{"formula": "FePt5Zn4", "sg": "P4/mmm, No. 123", "xc": "r²SCAN+rVV10", "density of states within about 0.2 eV of the Fermi energy [states/eV per atom]": 0.324, "spin polarization P close to the Fermi level [%]": -33.80, "maximum local spin moment [Bohr magnetons]": 3.365}
{"formula": "FeCo4Ge", "sg": "C2/m", "case": "(110) surface, 12.6 Å film", "xc": "HISS", "density of states within about 0.2 eV of the Fermi energy [states/eV per atom]": 0.181, "spin polarization P close to the Fermi level [%]": 9.29, "maximum local spin moment [Bohr magnetons]": 3.266}